DFT results

(010)-oriented monoclinic MoSi3C4 surface [Cm], 7.7 Å slab by HSE06 → N(E) within ~0.2 eV of EF 0.179 states/eV per atom
tetragonal FeNi7 [I4/mmm] by PBEsol → N(E) within ~0.4 eV of EF 1.160 states/eV per atom, maximum spin magnetic moment on a single atom 2.804 μB